Ge1 Si1 Zr4(101) surface (space group #124) (8.3 Å slab) was studied in HISS, where its density of states within about 0.2 eV of the Fermi energy equals 0.449 states/eV per atom.
Ru1 Sc2 Sn1(110) surface (space group #123) (6.8 Å slab) was studied in SCAN+rVV10 (remark: doubtful), where its density of states within about 0.2 eV of the Fermi energy equals 0.697 states/eV per atom.
Ir1 Nb5 Rh4(110) surface (space group #123) (8.0 Å slab) was studied in HSE06, where its density of states within about 0.2 eV of the Fermi energy equals 0.776 states/eV per atom.
Within r2SCAN+D3(BJ), Au2 Ga1 La1 Si1 (space group #129) is found to have a density of states within about 0.2 eV of the Fermi energy of 0.342 states/eV per atom.
Within PBEsol, Ga1 Mn1 Ni1 Ru1 (space group #216) is found to have a density of states within about 0.2 eV of the Fermi energy of 0.631 states/eV per atom, an average electron speed at the Fermi level of 1.679 10⁵ m/s, a spin polarization P close to the Fermi level of 70.70 %, a VRH shear modulus G of 84.83 GPa, a Hill-averaged Young's modulus of 224.3 GPa and a second-order elastic constant C11 of 275.6 GPa.
Co1 Cu1 In3(11-20) surface (space group #156) (8.8 Å slab) was studied in HSE06, where its density of states within about 0.2 eV of the Fermi energy equals 0.395 states/eV per atom.
CaAuZn2 (space group Cmcm) was studied in LDA, where its density of states within about 0.2 eV of the Fermi energy equals 0.552 states/eV per atom.
Cu1 Pt3 (space group #123) was studied in HISS, where its density of states within about 0.2 eV of the Fermi energy equals 0.896 states/eV per atom and its average electron speed at the Fermi level equals 4.923 10⁵ m/s.
Within rev-vdW-DF2, Al2 Cu1 Ru3(10-10) surface (space group #164) (3.6 Å slab) is found to have a density of states within about 0.2 eV of the Fermi energy of 1.339 states/eV per atom.
Within HSE06, Hf2 Ir2 La1(100) surface (space group #139) (6.7 Å slab) is found to have a density of states within about 0.2 eV of the Fermi energy of 0.627 states/eV per atom.
A 2D slab of O3-cobalt dioxide (4-layer) was studied in r2SCAN+D3(BJ), where its density of states within about 0.2 eV of the Fermi energy equals 0.642 states/eV per atom, its spin polarization P close to the Fermi level equals -98.78 % and its maximum spin magnetic moment on a single atom equals 0.702 μB.
Within PBEsol, Bi1 Ti1 Zn1(001) surface (space group #139) (13.7 Å slab) is found to have a density of states within about 0.2 eV of the Fermi energy of 0.644 states/eV per atom.
A film with its surfaces parallel to the (10-10) planes of Cu3 Ga2 Pd4 (slab thickness of about 7 Å, surface indexed in the ordered cell) was studied in mTASK, where its density of states within about 0.2 eV of the Fermi energy equals 0.309 states/eV per atom.
Within LDA, Ag3 Ca2 In2(100) surface (space group #12) (15.3 Å slab) is found to have a density of states within about 0.2 eV of the Fermi energy of 0.576 states/eV per atom.
Within HSE06, Al1 Au2(110) surface (space group #36) (9.6 Å slab) is found to have a density of states within about 0.2 eV of the Fermi energy of 0.206 states/eV per atom.
Within r²SCAN, Cu1 Ti3(110) surface (space group #123) (8.1 Å slab) is found to have a density of states within about 0.2 eV of the Fermi energy of 1.317 states/eV per atom.
A (10-11) film of Ta2W3Mo2 (about 11 Å thick (on the ordered crystal's own axes)) was studied in PBEsol, where its density of states within about 0.2 eV of the Fermi energy equals 0.728 states/eV per atom.
The (001) surface of Zr2In (space group C2/m) (20.7 Å film) was studied in r²SCAN, where its density of states within about 0.2 eV of the Fermi energy equals 0.843 states/eV per atom.
Within PBEsol, a film with its surfaces parallel to the (001) planes of Mo1 Ta3 (roughly 11 Å in thickness, corresponding to a {332} face of the cubic parent) is found to have a density of states within about 0.2 eV of the Fermi energy of 0.907 states/eV per atom.
Ir2CoGe4 (space group C2/m) was studied in HSE06, where its density of states within about 0.2 eV of the Fermi energy equals 0.321 states/eV per atom.
Within MGGAC, Al12 Ni1(001) surface (space group #204) (11.2 Å slab) (remark: doubtful) is found to have a density of states within about 0.2 eV of the Fermi energy of 0.355 states/eV per atom.
Within HSE06, a film with its surfaces parallel to the (110) planes of C3 Hf3 N2 Nb2 (approximately 9 Å thick, indexed in the ordered unit cell, with Ge on the outermost C sites) is found to have a density of states within about 0.2 eV of the Fermi energy of 0.317 states/eV per atom.
C3 Hf2 V1 (space group #139) was studied in r2SCAN+SOC, where its density of states within about 0.2 eV of the Fermi energy equals 0.358 states/eV per atom.
Ga1 La1 Ni1(11-20) surface (space group #194) (6.4 Å slab) was studied in HSEsol, where its density of states within about 0.2 eV of the Fermi energy equals 0.834 states/eV per atom.
Ge3 Pu1(111) surface (space group #221) (9.7 Å slab) was studied in PBEsol (remark: not the ground state; doubtful), where its density of states within about 0.2 eV of the Fermi energy equals 1.909 states/eV per atom.
Within r2SCAN-L, Mo1 V9 (space group #12) is found to have a density of states within about 0.2 eV of the Fermi energy of 1.594 states/eV per atom.
C2 Ga1 Zn1 Zr4(11-20) surface (space group #187) (8.2 Å slab) was studied in EV93, where its density of states within about 0.2 eV of the Fermi energy equals 0.652 states/eV per atom.
Within HSE06, Fe2 Mn1 Ni2 Pd1 (space group #99) is found to have a density of states within about 0.2 eV of the Fermi energy of 0.309 states/eV per atom, a spin polarization P close to the Fermi level of -37.86 % and a maximum spin magnetic moment on a single atom of 4.055 μB.
Within r²SCAN, Bi1 Mn1 Se3(010) surface (space group #11) (7.3 Å slab) is found to have a density of states within about 0.2 eV of the Fermi energy of 0.473 states/eV per atom, a spin polarization P close to the Fermi level of 31.31 % and a maximum spin magnetic moment on a single atom of 3.841 μB.
Within r²SCAN, Ti4IrCu (space group P4/mmm) is found to have a density of states within about 0.2 eV of the Fermi energy of 0.501 states/eV per atom.
Within LDA, Ir1 W1 (space group #123) is found to have a density of states within about 0.2 eV of the Fermi energy of 0.444 states/eV per atom and an average electron speed at the Fermi level of 7.896 10⁵ m/s.
Se1 Te1 Zr1 (space group #12) was studied in TM, where its density of states within about 0.2 eV of the Fermi energy equals 0.121 states/eV per atom.